{"formula": "ordered Al0.5In0.5B3N3P", "sg": "C2", "xc": "SevenNet-0 (machine-learned potential)", "remark": "doubtful: it includes the strain energy of another functional's geometry", "enthalpy of mixing ΔH_mix from the Imm2 end members AlB3N3P and InB3N3P [meV/atom]": 39.40}